Calculated properties

* Al2Ga2Te2SeS (P3m1): r2SCAN+rVV10 (remark: doubtful: it includes the strain energy of another functional's geometry) energy of mixing from Ga4Te2SeS and Al4Te2SeS in the P3m1 structure 32.98 meV/atom
* AlGa3Te2SeS (P3m1): vdW-DF-cx (remark: doubtful: it includes the strain energy of another functional's geometry) energy of mixing from Ga4Te2SeS and Al4Te2SeS in the P3m1 structure 14.66 meV/atom